DFT results

| Crystal | Symmetry | System | Theory | Bulk elastic modulus [GPa] | lab value |
|---|---|---|---|---|---|
| Th2Pd | I4/mcm | - | MACE-MPA-0 (machine-learned potential) | 81 | - |
| InGa5As3Sb3 | Cm | - | DFT (PBEsol) | 56 | - |
| Pb3S2Se | P-3m1 | - | SevenNet-0 (machine-learned potential) | 47 | - |
| PbSiC2 | P3m1 | - | MACE-MPA-0 (machine-learned potential) | 159 | - |
| TiBiFe2O6 | R3 | - | SevenNet-l3i5 (machine-learned potential) | 131 | - |
| wurtzite CdO | - | - | rev-vdW-DF2 | 97 | CdO (Fm-3m): bulk modulus 140 GPa |
| PbSiGe2 | P-4m2 | - | SevenNet-l3i5 (machine-learned potential) | 64 | - |
| RbAgF3 | Pm-3m | relaxed from I4/mcm | DFT (r2SCAN) | 69 | - |